GaN (gallium mononitride), Ca–Fe defect pair (CaGa–FeGa), charge -1, spin 5/2, about Cs symmetry, nucleus: Ca with 4 N at 2.22 to 2.24 Å, part of the defect, 3.17 Å from the atom with the most spin by DD-PBE0 on HSE06 geometries (remark: the isotropic part lacks core polarization) -> isotropic ⁴³Ca hyperfine coupling a -0.65 MHz, axial ⁴³Ca hyperfine coupling b (A∥ = a + 2b) -0.18 MHz
monoclinic zirconium oxide, substitutional Ca impurity at the Zr site (CaZr), charge -1, spin 1/2, about C1 symmetry, nucleus: Ca with 7 O at 2.21 to 2.42 Å, part of the defect, 2.28 Å from the atom with the most spin by r2SCAN on HSE06 geometries (remark: this charge is never the stable one; the isotropic part lacks core polarization) -> isotropic ⁴³Ca hyperfine coupling a 2.96 MHz, axial ⁴³Ca hyperfine coupling b (A∥ = a + 2b) -0.10 MHz